{"compound": "gaseous Ta(GeH3)Cl4⁻", "system": "doublet, anion of: tetrachloro(germyl)tantalum", "method": "ωB97X-D3(BJ)", "zero-point vibrational energy [eV]": 0.746}
{"compound": "gaseous InCl(NMe2)⁺", "system": "singlet, in loosely held pieces, cation of: chloro(dimethylamido)indium", "method": "ωB97X-D3(BJ)", "zero-point vibrational energy [eV]": 2.294}
{"compound": "gaseous AlH(nPr)⁺", "system": "singlet, cation of: hydrido(propyl)aluminium", "method": "ωB97X-D3(BJ)", "zero-point vibrational energy [eV]": 2.721}
{"compound": "gaseous FeCp(NH2)⁺", "system": "quartet, cation of: amido(cyclopentadienyl)iron", "method": "ωB97X-D3(BJ)", "remark": "a structure keeps a stray imaginary mode", "zero-point vibrational energy [eV]": 2.962}